| formula | case | theory | remark | ¹⁷O quadrupolar coupling constant C_Q [MHz] |
|---|---|---|---|---|
| amorphous ternary oxide containing indium and gallium in a mole ratio of 1 to 2 | O atom (bonded to 2 In and 1 Ga; 3.34 Å from the defect) at an O vacancy (charge 0; the missing O was bonded to 2 In and 2 Ga; nearest metals Ga at 1.5 Å, In at 1.8 Å, In at 2.2 Å, Ga at 2.5 Å and Ga at 3.7 Å) | LAK on r2SCAN geometries | such values missed their lab check; a learned potential made the glass | 4.48 |